Calculated properties

Within r2SCAN, ZrCoRuIn [F-43m] is found to have a net spin moment of 0.00 Bohr magnetons per atom. Y2ScZrSb4 [P2/m] was studied in r2SCAN+rVV10, where its mean atomic volume equals 27.0 Å³ per atom.